DFT results

* loss of NCO from P(NCO)₃ to give P(NCO)₂ in the gas phase: r2SCAN-D4//ωB97X-D3(BJ) (remark: not checked against measurements) energy required to break the bond at T = 0 K 3.45 eV